When beta′-CdAg (at the lattice parameters of MgAg) is calculated with LAK, the density of states within about 0.2 eV of the Fermi level is 0.248 states/eV per atom. We ran r2SCAN on CoGa2 (P4/mmm) and found that its density of states within about 0.2 eV of the Fermi level is 0.371 states/eV per atom and its mean Fermi velocity is 5.892 10⁵ m/s. We ran vdW-DF on RuCoNiSi6 (P3m1, No. 156) and found that its density of states within about 0.2 eV of the Fermi level is 0.354 states/eV per atom. When MnPdCo2 (P4mm, No. 99) is calculated with LDA, the density of states within about 0.2 eV of the Fermi level is 1.360 states/eV per atom, the spin polarisation near the Fermi level is -28.42 % and the largest spin moment on one atom is 3.375 μB. When CsCl-type LiHg (Pm-3m, No. 221) is calculated with r2SCAN, the density of states within about 0.2 eV of the Fermi level is 0.289 states/eV per atom and the mean Fermi velocity is 12.47 10⁵ m/s. We ran PBE on PtNiGe2 (Pmc21) (-0.5% uniaxial strain along [100]) and found that its density of states within about 0.2 eV of the Fermi level is 0.285 states/eV per atom, its energy relative to the unstrained cell is 0.192 meV/atom and its uniaxial stress, positive in tension is -0.632 GPa. When InGa3N2As2 (Pm) (+2.25% biaxial strain in the (001) plane, other dimensions held) is calculated with WC, the density of states within about 0.2 eV of the Fermi level is 0.111 states/eV per atom, the energy relative to the unstrained cell is 11.98 meV/atom and the mean in-plane stress, positive in tension is 4.567 GPa. We ran PBEsol on PtIrSi2 (Pmn21, No. 31) and found that its density of states within about 0.2 eV of the Fermi level is 0.133 states/eV per atom. When L12 VRh3 is calculated with r2SCAN, the density of states within about 0.2 eV of the Fermi level is 0.554 states/eV per atom and the mean Fermi velocity is 5.095 10⁵ m/s. We ran r2SCAN on W2PtSe2Te4 (P3m1, No. 156) and found that its density of states within about 0.2 eV of the Fermi level is 0.392 states/eV per atom. We ran PBE on GdCuAl (P63mc, No. 186) (at the lattice parameters of GdCuSn) and found that its density of states within about 0.2 eV of the Fermi level is 0.940 states/eV per atom, its spin polarisation near the Fermi level is 2.61 % and its largest spin moment on one atom is 6.851 μB. When ordered W0.5Mo0.5O3 (P4/mmm, No. 123) is calculated with PBE (remark: doubtful), the density of states within about 0.2 eV of the Fermi level is 0.068 states/eV per atom. We ran r2SCAN on PtPd2NiSi4 (Pm, No. 6) (+3% biaxial strain parallel to (001)) and found that its density of states within about 0.2 eV of the Fermi level is 0.238 states/eV per atom. When TaMo (Cmmm, No. 65) is calculated with PBEsol, the density of states within about 0.2 eV of the Fermi level is 0.676 states/eV per atom and the mean Fermi velocity is 6.903 10⁵ m/s. When IrWO5 (I4mm) is calculated with PBE, the density of states within about 0.2 eV of the Fermi level is 0.605 states/eV per atom. We ran rev-vdW-DF2 on LiAuTaCl6 (R3, No. 146) (pressurized to 1.5 GPa) and found that its density of states within about 0.2 eV of the Fermi level is 0.634 states/eV per atom. We ran PBE on HfWO4 (P4/mmm) and found that its density of states within about 0.2 eV of the Fermi level is 0.775 states/eV per atom. When WC-type CrC (-1% biaxial strain parallel to (0001)) is calculated with PBE, the density of states within about 0.2 eV of the Fermi level is 0.322 states/eV per atom, the mean Fermi velocity is 3.677 10⁵ m/s, the energy relative to the unstrained cell is 3.440 meV/atom and the mean in-plane stress, positive in tension is -6.975 GPa. We ran LAK on WCu (P4/mmm, No. 123) and found that its density of states within about 0.2 eV of the Fermi level is 0.806 states/eV per atom and its mean Fermi velocity is 4.694 10⁵ m/s. When CoAl (R-3m, No. 166) (under uniaxial strain of +1.5% in the [11-20] direction, other dimensions fixed) is calculated with PBEsol, the density of states within about 0.2 eV of the Fermi level is 0.888 states/eV per atom, the mean Fermi velocity is 3.470 10⁵ m/s, the spin polarisation near the Fermi level is -30.62 %, the largest spin moment on one atom is 0.660 μB, the energy relative to the unstrained cell is 2.005 meV/atom and the uniaxial stress, positive in tension is 3.680 GPa. When Fe5Pd2PtNi2 (P4mm, No. 99) (at the lattice parameters of Fe5Co2PtNi2) is calculated with LDA, the density of states within about 0.2 eV of the Fermi level is 1.087 states/eV per atom, the spin polarisation near the Fermi level is -71.07 % and the largest spin moment on one atom is 2.831 μB. We ran PBEsol on V3Fe3Co2 (P-4m2, No. 115) ((001) plane strained biaxially by +1%, remaining dimensions unchanged) (remark: doubtful) and found that its density of states within about 0.2 eV of the Fermi level is 0.858 states/eV per atom, its spin polarisation near the Fermi level is 9.08 %, its largest spin moment on one atom is 2.310 μB, its energy relative to the unstrained cell is 3.203 meV/atom and its mean in-plane stress, positive in tension is 4.696 GPa. When PtCuAl2 (P-3m1) is calculated with r2SCAN, the density of states within about 0.2 eV of the Fermi level is 0.383 states/eV per atom and the mean Fermi velocity is 8.995 10⁵ m/s. We ran r2SCAN on Ge5SiC2 (R3m) (+2% biaxial strain in the (0001) plane) and found that its density of states within about 0.2 eV of the Fermi level is 0.065 states/eV per atom.